First-principles data

Task: estimate the RPBE at r²SCAN's lattice result for a pair made of a C dopant on an O site and a Zr dopant on an Al site in α-aluminum oxide [#167] (charge -1, C1 symmetry, local vibrational mode: the 2nd highest of 2) (remark: its lab check passed, but had no case like this; may lie within the host's longitudinal optical band).
Answer: harmonic frequency 913 cm^-1

Q: What does ωB97X-D3(BJ) give for gaseous GaHF2 (name: difluorohydridogallium)?
A: The harmonic vibrational frequency of mode 1 of 6 (ascending order) is 209 cm^-1, the harmonic vibrational frequency of mode 2 of 6 (ascending order) is 483 cm^-1, the harmonic vibrational frequency of mode 3 of 6 (ascending order) is 584 cm^-1, the harmonic vibrational frequency of mode 4 of 6 (ascending order) is 694 cm^-1, the harmonic vibrational frequency of mode 5 of 6 (ascending order) is 716 cm^-1 and the harmonic vibrational frequency of mode 6 of 6 (ascending order) is 2127 cm^-1.

Task: estimate the HSE06 at r²SCAN's lattice result for a pair made of a B dopant on a Si site and the Li interstitial in alpha-quartz silica [#154] (charge 0, C1 but nearly C2 symmetry, local vibrational mode: the 3rd highest of 4, in a phonon gap) (remark: its lab check passed, but had no case like this).
Answer: harmonic frequency 953 cm^-1

Task: estimate the r²SCAN result for a pair made of substitutional C and the N interstitial in diamond cubic silicon [#227] (charge -1, Cs symmetry, local vibrational mode: the 2nd highest of 5).
Answer: harmonic frequency 724 cm^-1, vibrational wavenumber in the harmonic approximation using a cell with 64 sites and a single k point 723 cm^-1, harmonic LVM frequency (defect nitrogen as ¹⁵N instead of ¹⁴N) 723 cm^-1 and ω_harm (¹²C → ¹³C at the defect's C) 705 cm^-1